{"compound": "tetragonal Ru2SrGeAs(100) surface", "space_group": "No. 107", "system": "4.2 Å thick", "method": "PET-OMAD-S (machine-learned potential)", "surface energy γ [J m-2]": 1.59}
{"compound": "orthorhombic SnSr3Te4", "space_group": "No. 25", "method": "HSE06", "a-axis length [Å]": 4.666, "unit-cell parameter b [Å]": 13.29, "unit-cell parameter c [Å]": 4.724, "theoretical density [g cm⁻³]": 5.054, "mean NN distance [Å]": 3.239, "average distance d_avg from Sr to the 6 nearest atoms [Å]": 3.329}
{"compound": "trigonal In3As2Sb", "space_group": "No. 164", "system": "neutral indium on the arsenic site (InAs), 24-atom cell, chemical potentials of the pure elements", "method": "PET-OMat-S (machine-learned potential)", "formation energy [eV]": 0.36}
{"compound": "rhombohedral Ag3Pt2", "space_group": "No. 166", "method": "EAM (force field)", "cell volume per atom [Å³/atom]": 15.6}
{"compound": "Cu3Al4", "space_group": "R-3m", "system": "(11-20) surface, 4.2 Å film", "method": "HSE06", "computed energy gap [eV]": 0.00}
{"compound": "MgLa9Sn2", "space_group": "P4/mmm", "system": "neutral La interstitial, 24-atom cell", "method": "r²SCAN-L", "electronic density of states near the Fermi level (within about 0.4 eV) [states/eV per atom]": 1.173}
{"compound": "tetragonal Re3MnSr4Si4", "space_group": "No. 121", "method": "N12", "remark": "not the ground state", "magnetic moment per atom [Bohr magnetons per atom]": 0.28}
{"compound": "vacancy-ordered double perovskite ZrRb2Cl6(111) surface", "system": "17.5 Å thick", "method": "HSE06", "valence band maximum below the vacuum level [eV]": 7.86}
{"compound": "hexagonal Sn3La10Sb3", "space_group": "No. 189", "system": "neutral missing lanthanum atom (VLa) (next to 10 La, 3 Sb and 2 Sn), 32-atom simulation cell", "method": "r²SCAN-L", "electronic density of states near the Fermi level (within about 0.4 eV) [states/eV per atom]": 1.014}
{"compound": "tetragonal InPdTiMg", "space_group": "No. 99", "system": "neutral titanium on the indium site (TiIn), 32-atom simulation cell", "method": "r2SCAN", "average outward displacement of the defect's nearest neighbors [Å]": -0.052, "greatest distance moved by any host atom [Å]": 0.124}
{"compound": "monoclinic AlIn6P7", "space_group": "No. 8", "system": "neutral missing phosphorus atom (VP) (site 4 of 4), 28-atom simulation cell", "method": "r²SCANh", "remark": "doubtful: the moment doesn't fit the electron count, so bands are partly filled on this k-mesh", "computed widest band gap in the vicinity of the Fermi level [eV]": 0.525, "computed HOMO-LUMO gap [eV]": 0.000, "net spin magnetisation per cell [μ_B]": 0.750, "largest local magnetic moment (spin contribution) [μ_B]": 0.083}
{"compound": "YInO3", "space_group": "P63cm", "system": "Pb substituting for In, 1 in 6", "method": "PBEsol", "remark": "doubtful: the moment doesn't fit the electron count, so bands are partly filled on this k-mesh", "net spin magnetisation per cell [μ_B]": 0.875, "largest local magnetic moment (spin contribution) [μ_B]": 0.164}
{"compound": "monoclinic ordered Hf0.75Zr0.25O2", "space_group": "No. 12", "method": "HSE06", "computed widest band gap in the vicinity of the Fermi level [eV]": 5.473, "computed HOMO-LUMO gap [eV]": 5.473}
{"compound": "kesterite ZnCu2GeS4", "space_group": "No. 82", "system": "manganese incorporated on the zinc sublattice (MnZn), 1/5 substitution", "method": "LDA", "net spin magnetisation per cell [μ_B]": 5, "largest local magnetic moment (spin contribution) [μ_B]": 3.926}
{"compound": "tetragonal ordered Zr0.5Ti1.5Ge(100) surface", "space_group": "No. 107", "system": "7.4 Å thick", "method": "PET-MAD-S 1.6 (machine-learned potential)", "surface energy γ [J m-2]": 2.09}
{"compound": "PdCu5", "space_group": "Cmmm", "system": "(100) surface, 5.5 Å film", "method": "HSE06", "work function φ [eV]": 4.48}
{"compound": "tetragonal Pd3Sc2Mg", "space_group": "No. 123", "method": "PBEsol+DMFT", "largest long-lived d-shell local moment in the paramagnetic state [μ_B]": 0.017, "max. instantaneous d moment [μ_B]": 0.737, "quasiparticle mass renormalisation": 1.006}
{"compound": "orthorhombic Ga2Co(010) surface", "space_group": "No. 70", "system": "4.3 Å thick", "method": "optPBE-vdW", "computed energy gap [eV]": 0.00}
{"compound": "RbCl2F", "space_group": "Cm", "system": "O substituting for F, 1 in 9", "method": "r²SCAN0", "computed HOMO-LUMO gap [eV]": 3.121, "net spin magnetisation per cell [μ_B]": 1, "largest local magnetic moment (spin contribution) [μ_B]": 0.410}
{"compound": "monoclinic Pt2Hf2Se5Te3", "space_group": "No. 6", "system": "neutral missing platinum atom (VPt) (next to 3 Se and 3 Te), 24-atom cell, chemical potentials of the pure elements", "method": "r²SCAN+D3(BJ)", "formation energy [eV]": 2.35}
{"compound": "LaY2BiTe2", "space_group": "C2/m", "method": "HISS", "electronic density of states near the Fermi level (within about 0.4 eV) [states/eV per atom]": 0.422, "energy of mixing ΔE_mix (reference states: Y3BiTe2 and La3BiTe2, both in space group Immm) [meV/atom]": 8.707}
{"compound": "BeZnS2", "space_group": "P-4m2", "system": "P substituting for S, 1 in 16", "method": "PBEsol", "remark": "doubtful: the moment doesn't fit the electron count, so bands are partly filled on this k-mesh", "net spin magnetisation per cell [μ_B]": 0.778, "largest local magnetic moment (spin contribution) [μ_B]": 0.193}
{"compound": "tetragonal Sn4Co(100) surface", "space_group": "No. 125", "system": "12.4 Å thick", "method": "r2SCAN", "surface energy γ [J m-2]": 0.81}
{"compound": "tetragonal MgCs2I4", "space_group": "No. 139", "system": "neutral missing magnesium atom (VMg), 35-atom simulation cell", "method": "HSE06", "computed widest band gap in the vicinity of the Fermi level [eV]": 3.718, "largest local magnetic moment (spin contribution) [μ_B]": 0.510}
{"compound": "monoclinic CuYSrSe3(010) surface", "space_group": "No. 11", "system": "8.1 Å thick", "method": "PBEsol", "EA [eV]": 3.26}
{"compound": "Ir2CoZn", "space_group": "I-4m2", "method": "PET-OMat-S (machine-learned potential)", "elastic stiffness constant C44 [GPa]": 134.1, "ν_VRH": 0.312, "longitudinal sound velocity vl (polycrystalline) [km s⁻¹]": 4.820, "polycrystalline transverse sound velocity [km s⁻¹]": 2.519, "elastic-constant Debye temperature TD [K]": 354.3}
{"compound": "tetragonal ZnTi4", "space_group": "No. 139", "system": "tantalum incorporated on the titanium sublattice (TaTi) (next to 12 Ti), 1/20 substitution", "method": "r2SCAN", "a-axis length [Å]": 2.895, "unit-cell parameter c [Å]": 19.80, "⟨dNN⟩ (dopant site, 12-fold coordination) [Å]": 2.911, "per-atom volume change ΔV/V0 [%]": 0.087}
{"compound": "trigonal VPbAsO6", "space_group": "No. 149", "method": "r²SCAN+rVV10", "remark": "doubtful", "me* [m_0]": 1.40}
{"compound": "CaV2O5", "space_group": "P21/m", "method": "evGW@r²SCAN", "computed HOMO-LUMO gap [eV]": 3.769}
{"compound": "CoPO4", "space_group": "Pnma", "system": "As substituting for P, 25% As", "method": "HSE06", "remark": "not the ground state", "a-axis length [Å]": 9.698, "unit-cell parameter b [Å]": 5.903, "unit-cell parameter c [Å]": 4.856, "⟨dNN⟩ (dopant site, 4-fold coordination) [Å]": 1.679, "per-atom volume change ΔV/V0 [%]": 2.049}
{"compound": "hexagonal Rh5Cr(10-10) surface", "space_group": "No. 189", "system": "16.0 Å thick", "method": "r2SCAN", "surface energy γ [J m-2]": 2.87}
{"compound": "orthorhombic MnSbS2Cl(010) surface", "space_group": "No. 62", "system": "7.5 Å thick", "method": "r2SCAN", "remark": "not the ground state", "largest local magnetic moment (spin contribution) [μ_B]": 4.439}